At the PBEsol ΔSCF on r2SCAN+rVV10 geometries level, an N atom (bonded to 2 C and Si, and to Hf of the surface) of intact adsorbed SiH2(NMe2)2 on a-HfO2 with OH coverage of 6.7 nm⁻² (at a coverage of 0.84/nm²) (remark: its lab check passed, but had no case like this; one small patch, and a learned potential made the glass) shows a N 1s binding energy (referenced to the vacuum level of the adsorbate-free surface, calibrated to one measured line) of 403.60 eV.
At the RPBE ΔSCF on r2SCAN+rVV10 geometries level, an N atom (bonded to 2 C and P; one of 3 alike) of intact adsorbed P(NMe2)3 on adsorbate-free Cu (111) facet (at a coverage of 1.14/nm²) (remark: its lab check passed, but had no case like this; the hole is probably overscreened in this small cell) shows a N 1s core-level binding energy relative to EF (calibrated against one experimental peak) of 399.40 eV.
According to PBEsol ΔSCF on r2SCAN+rVV10 geometries, an N atom (in C6H8N, which has no bond to the surface; bonded to 3 H and C; donating 3 H bonds to O) of reacted aniline (turned into C6H8N (with H from the slab, with no bond to the surface)) on GaN(0001) surface with 3/4 of the topmost Ga atoms terminated by OH and the remaining 1/4 by H2O (at a coverage of 0.95/nm²) (remark: its lab check passed, but had no case like this; the slab has an unscreened polarization field; the surface is metastable, as it has a lower form; the slab's own field lowers the top's lines by roughly 0.2 eV against the substrate's; other products may be lower) has a N 1s binding energy (referenced to the vacuum level of the adsorbate-free surface, calibrated to one measured line) of 405.39 eV and a ΔEB(N 1s) relative to the substrate line of 3.02 eV.
At the r2SCAN ΔSCF on r2SCAN+rVV10 geometries level, an N atom (in C8H24HfN4; bonded to 2 C and Hf, and to Ge of the surface) of reacted Hf(NMe2)4 (turned into C8H24ClHfN4 (with Cl from the slab, on Ge)) on 2×1-reconstructed Ge(100) slab with both atoms of every dimer singly Cl-terminated (at a coverage of 0.78/nm²) (remark: its lab check passed, but had no case like this; other products may be lower) shows a N 1s binding energy (referenced to the vacuum level of the adsorbate-free surface, calibrated to one measured line) of 404.35 eV.
According to HSE06 ΔSCF on r2SCAN+rVV10 geometries, an N atom (in C12H33N4Zr; bonded to H, 2 C and Zr; donating an H bond to O) of reacted Zr(NEtMe)4 (turned into C12H33N4Zr (with H from the slab, on O)) on a-Al2O3 with OH coverage of 7.2 nm⁻² (at a coverage of 0.45/nm²) (remark: its lab check passed, but had no case like this; one small patch, and a learned potential made the glass; the surface is metastable, as it has a lower form; other products may be lower) has a N 1s binding energy (referenced to the vacuum level of the adsorbate-free surface, calibrated to one measured line) of 404.77 eV.
At the HSE06 ΔSCF on r2SCAN+rVV10 geometries level, an N atom (bonded to N and C) of intact adsorbed benzotriazole on hydroxylated anatase TiO2(001), with 4.7 terminal OH per nm² (coverage 0.78 per nm²) (remark: its lab check passed, but had no case like this; the real surface's full reconstruction is left out) shows a N 1s binding energy (referenced to the vacuum level of the adsorbate-free surface, calibrated to one measured line) of 405.46 eV.
At the r2SCAN ΔSCF on r2SCAN+rVV10 geometries level, an N atom (in ClH3NSi; bonded to 2 H and Si; accepting an H bond from O, donating an H bond to O) of the adsorbed product of the step O-SiHCl2* + NH3 → O-SiHCl(NH2)* + HCl (earlier: SiHCl3 binds at O-H and loses Cl as HCl) on (101) surface of α-cristobalite SiO2 with a single-silanol density of 4.9 nm⁻² (at a coverage of 0.61/nm²) (remark: its lab check passed, but had no case like this; the product may have lower forms) shows a N 1s binding energy (referenced to the vacuum level of the adsorbate-free surface, calibrated to one measured line) of 404.98 eV.
At the PBEsol ΔSCF on r2SCAN+rVV10 geometries level, an N atom (bonded to 2 C and Zr, and to Si of the surface; one of 3 alike) of intact adsorbed Zr(NMe2)4 on bare (0001)-oriented β-Si3N4 surface (at a coverage of 0.67/nm²) (remark: its lab check passed, but had no case like this; the surface is metastable, as it has a lower form; partly dissociated, with a bond stretched by over 18%) shows a N 1s binding energy (referenced to the vacuum level of the adsorbate-free surface, calibrated to one measured line) of 404.78 eV and a ΔEB(N 1s) relative to the substrate line of 1.97 eV.
According to HSE06 ΔSCF on r2SCAN+rVV10 geometries, a surface N atom (bonded to 2 H and Al, and to Zn of the adsorbate; donating an H bond to N; level with the adsorbate-free surface's top heavy atom) beside the adsorbed product of the step N-H* + ZnEt2 → N-ZnEt* + C2H6 on AlN(10-10) with 1 ML of NH2 on Al and 1 ML of H on N (1 ML = one per top-layer atom of that element) (at a coverage of 1.08/nm²) (remark: its lab check passed, but had no case like this; the product may have lower forms) has a N 1s binding energy (referenced to the vacuum level of the adsorbate-free surface, calibrated to one measured line) of 402.54 eV and a ΔEB(N 1s) relative to the substrate line of 1.60 eV.
At the r2SCAN ΔSCF on r2SCAN+rVV10 geometries level, an N atom (bonded to 2 N, and to W of the surface) of intact adsorbed benzotriazole on adsorbate-free W (110) facet (at a coverage of 0.88/nm²) (remark: its lab check passed, but had no case like this) shows a N 1s core-level binding energy relative to EF (calibrated against one experimental peak) of 399.13 eV.
According to HSE06 ΔSCF on r2SCAN+rVV10 geometries, an N atom (bonded to 2 C and Zr, and to Zr of the surface; one of 2 alike) of intact adsorbed ZrCp(NMe2)3 on hydroxylated monoclinic ZrO2(-111), with 4.5 bridging OH per nm² (coverage 0.75 per nm²) (remark: its lab check passed, but had no case like this; partly dissociated, with a bond stretched by over 18%; a bond of the surface opens) has a N 1s binding energy (referenced to the vacuum level of the adsorbate-free surface, calibrated to one measured line) of 402.56 eV.
At the r2SCAN ΔSCF on r2SCAN+rVV10 geometries level, an N atom (bonded to 2 C, and to La of the surface) of intact adsorbed pyridine on hydroxylated (0001) surface of hexagonal La2O3 with 10.0 OH groups per nm² (at a coverage of 0.83/nm²) (remark: its lab check passed, but had no case like this; one of several forms of this termination; the surface is metastable, as it has a lower form; a little less sure, as it converged slowly) shows a N 1s binding energy (referenced to the vacuum level of the adsorbate-free surface, calibrated to one measured line) of 403.72 eV.
At the RPBE ΔSCF on r2SCAN+rVV10 geometries level, an N atom (in H3N2; bonded to H and N, and to 3 Ti of the surface) of the adsorbed product of the step N2H4 → NHNH2* + H* (N2H4 dissociates at a bond to H) on bare Ti(0001) (coverage 0.84 per nm²) (remark: its lab check passed, but had no case like this; the product may have lower forms) shows a N 1s core-level binding energy relative to EF (calibrated against one experimental peak) of 399.16 eV.
At the r2SCAN ΔSCF on r2SCAN+rVV10 geometries level, an N atom (bonded to 2 C and Si, and to Si of the surface) of intact adsorbed SiH3(NMe2) on clean CoSi2(111) with the surface stacking sequence Si/Co/Si (at a coverage of 0.91/nm²) (remark: its lab check passed, but had no case like this; at best metastable, as a reacted form is lower) shows a N 1s core-level binding energy relative to EF (calibrated against one experimental peak) of 399.88 eV.
At the r2SCAN ΔSCF on r2SCAN+rVV10 geometries level, an N atom (bonded to 2 C and Ta, and to Si of the surface) of intact adsorbed Ta(NMe2)5 on 2×1-reconstructed Si(100) slab with both atoms of every dimer singly F-terminated (at a coverage of 0.85/nm²) (remark: its lab check passed, but had no case like this; at best metastable, as a reacted form is lower) shows a N 1s binding energy (referenced to the vacuum level of the adsorbate-free surface, calibrated to one measured line) of 405.11 eV.
According to RPBE ΔSCF on r2SCAN+rVV10 geometries, a surface N atom (bonded to 5 Ta, and to Mo of the adsorbate; 0.6 Å below the adsorbate-free surface's top heavy atom) beside intact adsorbed MoCl5 on bare cubic TaN(100), distorted (coverage 0.65 per nm²) (remark: its lab check passed, but had no case like this; the thin slab distorts; the surface is metastable, as it has a lower form; may be in another magnetic state; the slab is probably too thin, so it may be 0.4 eV off) has a N 1s core-level binding energy relative to EF (calibrated against one experimental peak) of 398.01 eV and a ΔEB(N 1s) relative to the substrate line of -0.44 eV.
According to RPBE ΔSCF on r2SCAN+rVV10 geometries, an N atom (in C8H20N2Si; bonded to H, C and Si, and to Ir of the surface) of reacted SiH2(NHtBu)2 (split into C8H20N2Si (on Ir) and 2 × H (on Ir)) on adsorbate-free Ir (111) facet (at a coverage of 0.63/nm²) (remark: its lab check passed, but had no case like this; other products may be lower) has a N 1s core-level binding energy relative to EF (calibrated against one experimental peak) of 398.43 eV.
According to HSE06 ΔSCF on r2SCAN+rVV10 geometries, an N atom (bonded to 2 C and Hf, and to In of the surface; one of 2 alike) of intact adsorbed HfCp(NMe2)3 on bare bixbyite In2O3(111) (coverage 0.56 per nm²) (remark: its lab check passed, but had no case like this; at best metastable, as a reacted form is lower) has a N 1s binding energy (referenced to the vacuum level of the adsorbate-free surface, calibrated to one measured line) of 403.78 eV.
At the PBEsol ΔSCF on r2SCAN+rVV10 geometries level, an N atom (bonded to H, C and Si) of intact adsorbed SiH2(NHtBu)2 on bare NiSi(010), in the setting Pnma, whose b is the shortest axis (coverage 0.44 per nm²) (remark: its lab check passed, but had no case like this; the thin slab distorts; the surface is metastable, as it has a lower form) shows a N 1s core-level binding energy relative to EF (calibrated against one experimental peak) of 398.67 eV.
At the PBEsol ΔSCF on HSE06 geometries level, an added N atom (bonded to 1 H at 1.03 Å, 1 Ga at 1.92 Å, 1 Zn at 2.02 Å and 2 Al at 2.08 to 2.20 Å; 0.3 Å into the amorphous InGaZnO4 from the interface) at N on O's site with added H (charge 0; 0.7 Å into the amorphous InGaZnO4 from the interface) in a stack of amorphous InGaZnO4 capped with amorphous Al2O3 (remark: atoms' shifts narrowly missed their lab check; one small model of the interface; includes a wider rearrangement of the stack) shows a N 1s photoelectron binding energy Eb (from the a-InGaZnO4 valence-band top, scale anchored to one experimental line) of 395.89 eV.
According to RPBE ΔSCF on r2SCAN+rVV10 geometries, an N atom (in C12H35HfN4; bonded to 2 C and Hf) of reacted Hf(NEtMe)4 (turned into C12H35HfN4 (with H3 from the slab, on O)) on TiN(111), with a full layer of O in the places of the next N, and H on one O in three (coverage 0.62 per nm²) (remark: its lab check passed, but had no case like this; an idealized termination; other products may be lower; the hole is probably overscreened in this small cell; a charge-transfer final state, so the main line may lie higher) has a N 1s core-level binding energy relative to EF (calibrated against one experimental peak) of 399.47 eV and a ΔEB(N 1s) relative to the substrate line of 2.25 eV.
At the r2SCAN ΔSCF level, an N atom (bonded to 5 Ta at 2.07 to 2.70 Å; 3.2 Å from the defect's centre; in the electrode's outer plane) at C on O's site (2.2 Å into the monoclinic HfO2(001) from the electrode's outer plane) in a stack of (001)-oriented monoclinic HfO2 between (001)-oriented TaN electrodes (remark: atoms' shifts narrowly missed their lab check; one small model of the interface; the stack has a lower, rebuilt form) shows a N 1s BE (vs. EF, calibrated to one measured line) of 397.31 eV and a N 1s core-level shift relative to the mean binding energy inside the defect-free electrode of -0.40 eV.
According to PBEsol ΔSCF on r2SCAN+rVV10 geometries, an N atom (bonded to 2 C and Hf) of intact adsorbed Hf(NMe2)4 on bare (010)-oriented β-Ga2O3 surface (at a coverage of 0.73/nm²) (remark: its lab check passed, but had no case like this; the surface is metastable, as it has a lower form; partly dissociated, with a bond stretched by over 18%; a bond of the surface opens) has a N 1s binding energy (referenced to the vacuum level of the adsorbate-free surface, calibrated to one measured line) of 403.80 eV.
According to PBEsol ΔSCF on r2SCAN+rVV10 geometries, an N atom (bonded to 2 C and Zr) of intact adsorbed ZrCp(NMe2)3 on adsorbate-free Ru (0001) facet (at a coverage of 0.99/nm²) (remark: its lab check passed, but had no case like this; partly dissociated, with a bond stretched by over 18%; the hole is probably overscreened in this small cell; a charge-transfer final state, so the main line may lie higher) has a N 1s core-level binding energy relative to EF (calibrated against one experimental peak) of 398.16 eV.